## O impurity at the coincidence-matched Mo(110)/bilayer-graphene heterointerface, most stable interstitial site, one solute atom per 1.12 nm², matched at 16:22 surface cells, rotated by 6.2°, graphene strained by -0.1% and -2.6%
r2SCAN+rVV10 results
remark: not checked against measurements; an idealized interface, with no sites tried inside the graphene
impurity segregation energy, bulk Mo interstitial site as zero (negative = exothermic segregation): -3.14 eV